Simulation summary

At the r2SCAN+rVV10 level, one HF molecule in organosilicate glass (SiCOH) with two methyl groups to three Si (modelled as Si27C18O45H54) (at one cell's lowest site, centred 2.61 Å from the nearest atom of the undisturbed glass, closest contact H to O 1.69 Å, at rest) (remark: the glass is a bond-switching model) shows a guest harm. vib. freq. (highest, glass fixed) of 3480 1/cm, a 2nd highest harmonic frequency of the guest (host atoms fixed) of 810 1/cm, a 3rd highest harmonic vibrational wavenumber of the guest in the rigid glass of 660 1/cm, a rigid-host harmonic frequency ω of guest mode 4 (in descending order of frequency) of 180 1/cm, a rigid-host harmonic frequency ω of guest mode 5 (in descending order of frequency) of 80 1/cm and a rigid-host harmonic frequency ω of guest mode 6 (in descending order of frequency) of 60 1/cm.